3-layer stack of α-In2Se3 (fourfold side down) in AbBcA CaAbC BcCaB stacking, sites lettered from the bottom, anions in capitals by r²SCAN+rVV10 (remark: not checked against measurements; rough, as the gap is nearly or fully closed) => share of the conduction band minimum on layer 2 from the bottom 0.00 %, share of the conduction band minimum on layer 3 from the bottom 100 %